First-principles data

1. Zn interstitial near the amorphous HfO2/amorphous InGaZn4O7 interface, 5.9 Å into the amorphous HfO2 from interface 1, bonded to 5 O at charge +2, Fermi level at the VBM of amorphous InGaZn4O7, against hcp Zn: DFT (r2SCAN) (remark: one site in one model; includes a wider rearrangement of the stack; not converged with the cell's size; not checked against measurements) formation energy (charge +2) -3.25 eV
2. Cl-terminated Si(100)-(2×1) (one Cl per dimer atom), etch step (*Si)2(*SiCl)SiCl + H2O(g) → (*Si)2SiCl(OH) + *SiHCl (H2O breaking the Si-Si dimer bond), 1.18 nm² cell: r²SCAN+rVV10 (remark: this method missed its lab check on barriers) activation barrier (from the adsorbed state) 1.56 eV, overall barrier (largest rise from any state to a later one) 1.56 eV
3. tetragonal SrTiO3 (No. 140), Zn_Ti center, charge -1, spin 1/2, about C1 symmetry, nucleus: O with 1 Ti at 1.83 Å, 1 Zn at 2.06 Å and 3 Sr at 2.60 to 2.81 Å, 3.04 Å from the atom with the most spin: PBEsol on HSE06 geometries (remark: this charge is never the stable one; some of the distortion may be the host's own) isotropic ¹⁷O hyperfine coupling a -3.93 MHz, axial ¹⁷O hyperfine coupling b (A∥ = a + 2b) -3.80 MHz, quadrupole coupling eQVzz/h of ¹⁷O -0.91 MHz, net spin on the atom (in its Voronoi cell) 0.023 electrons
4. one additional Ge atom in an amorphous SiOₓ network with x = 1.5, charge +2, mean over cells' lowest sites: DFT (r2SCAN) (remark: this method missed its lab check; the glass is a bond-switching model) distance from Ge to its nearest atom 2.08 Å
5. GaAs(110) slab with 6.7 HBr per nm² adsorbed on its originally bare surface, removal of one surface atom as GaBr3(g), 1.35 nm² cell: HSE06//r²SCAN+rVV10 (remark: not checked against measurements; a rebuilt layer, which a real surface needn't reach; an upper bound) removal energy (at the easiest site found, with any ligands taken from the surface) 1.77 eV
6. a-InGaZnO (In:Ga:Zn = 1:4:1), O atom (neighbours Ga at 1.85 Å (which has 5 O), Ga at 1.87 Å (4 O), In at 2.27 Å (6 O)), defect-free, quenched sample 3, 1 eV broadening, energy scale calibrated to ZnO's measured peak: LAK with a full core hole on r²SCAN geometries (remark: such values missed their lab check; a learned potential made the glass) onset of the O K-edge absorption (where the cross-section reaches 0.25 Mb) 531.99 eV, centroid of the O K-edge absorption (over 528 to 548 eV) 538.61 eV, peak energy of the O K-edge absorption (1st of 3 peaks) 533.6 eV, peak energy of the O K-edge absorption (2nd of 3 peaks) 538.3 eV, peak energy of the O K-edge absorption (3rd of 3 peaks) 544.0 eV
7. monoclinic ZrO2, Nb_Zr-V_O complex, charge +2, spin 1/2, on the O site with 3 Zr at a mean 2.09 Å, about C1 symmetry, nucleus: Zr with 7 O at 2.05 to 2.28 Å, 3.4 Å from the atom with the most spin: DD-PBE0 on HSE06 geometries (remark: hardly checked against measurements for such a metal; the isotropic part is numerically unsure by about 3 MHz; the isotropic part lacks core polarization) isotropic ⁹¹Zr hyperfine coupling a -13.3 MHz
8. the reaction Ru(hfac)2(CO)2* → Ru(hfac)2(CO)* + CO* on Ru(0001) precovered with 0.6 hfac per nm², 1.59 nm² cell, hfac: hexafluoroacetylacetonate: optB88-vdW//rev-vdW-DF2 (remark: the same calculation in rev-vdW-DF2 missed its lab check on clean surfaces' barriers; any barrier to entering the layer is left out) energy of the transition state relative to the gas-phase reactant -3.29 eV